DFT results

- N-decorated O vacancy near the interface of amorphous Al₂O₃ on amorphous InGaZnO₄, distance from interface 1 into the amorphous InGaZnO₄: 1.5 Å: HISS (remark: one site in one model; a nearby site is lower; a lower state of another sort isn't counted; a lower structure may be missing; the passivant doesn't stay bonded at the defect; the defect moves or rebonds away from this site; its depth differs with its charge; not checked against measurements) passivation energy with respect to molecular N₂ for EF at midgap of amorphous InGaZnO₄ (exothermic < 0) 1.26 eV, ΔE of the reaction defect + NH₃ → passivated defect + 3/2 H₂ at EF = midgap of amorphous InGaZnO₄ (ΔE < 0 exothermic) 2.49 eV
- N-decorated O vacancy near the interface of amorphous Al₂O₃ on amorphous InGa₃Zn₂O₈, distance from interface 1 into the amorphous Al₂O₃: 1.2 Å: HISS (remark: one site in one model; a nearby site is lower; a lower state of another sort isn't counted; includes a wider rearrangement of the stack; a lower structure may be missing; not checked against measurements) passivation energy with respect to molecular N₂ for EF at midgap of amorphous InGa₃Zn₂O₈ (exothermic < 0) 2.63 eV, ΔE of the reaction defect + NH₃ → passivated defect + 3/2 H₂ at EF = midgap of amorphous InGa₃Zn₂O₈ (ΔE < 0 exothermic) 3.86 eV